Within LDA, the (11-20) surface of Sn5STe4 in R-3m (8.8 Å film) is found to have a CBM depth below vacuum of 4.2 eV.

Within vdW-DF-cx, the (100) face of Hg3STe2 in Imm2 (thickness t = 8.9 Å) is found to have a CBM depth below vacuum of 4.5 eV.

Within HISS, the (11-20) face of Al3GaN2P2 in P3m1 (thickness t = 8.7 Å) is found to have a CBM depth below vacuum of 3.5 eV.

The (001) face of SrGeSe3 in C2/m (thickness t = 4.7 Å) was studied in r²SCAN, where its CBM depth below vacuum equals 3.5 eV.

Within GGA-PBEsol, the (110) face of Zn2MgO3 in C222_1 (thickness t = 8.6 Å) is found to have a CBM depth below vacuum of 4.8 eV.

The (001) face of BiCaO2Cl in P2_1/m (thickness t = 14.9 Å) was studied in SCAN+rVV10, where its CBM depth below vacuum equals 0.9 eV.

Within LDA, a freestanding sheet of GeSbTe3 in R-3 (number of layers: 2) is found to have a CBM depth below vacuum of 4.6 eV.

Within r²SCAN, the (010) face of CaBa2S3 in Immm (thickness t = 12.3 Å) is found to have a CBM depth below vacuum of 1.9 eV.

Within LDA, the (010) face of MgBaSi in Pnma (thickness t = 9.5 Å) is found to have a CBM depth below vacuum of 3.0 eV.

Within HSE06+D3, a freestanding sheet of VSe2 in P-6m2 (number of layers: 1) is found to have a CBM depth below vacuum of 5.2 eV.

Within GGA-PBEsol, the (11-20) surface of TlMnAsI6 in P312 (7.3 Å film) is found to have a CBM depth below vacuum of 4.1 eV.

The (100) face of Hg2CdSeO6 in P-1 (thickness t = 11.9 Å) was studied in GGA-PBEsol, where its CBM depth below vacuum equals 5.6 eV.

The (100) face of Zn2Hg3Te5 in Imm2 (thickness t = 8.9 Å) was studied in HSE, where its CBM depth below vacuum equals 3.8 eV.

The (010) face of Ge5S2SeTe2 in Cm (thickness t = 4.0 Å) was studied in WC, where its CBM depth below vacuum equals 4.0 eV.

Within r2SCAN+D3(BJ), the (110) face of CdGeN2 in I-42d (thickness t = 5.2 Å) is found to have a CBM depth below vacuum of 4.3 eV.

The (100) surface of Mg2Cd2ZnS5 in Imm2 (8.0 Å film) was studied in r²SCAN, where its CBM depth below vacuum equals 3.6 eV.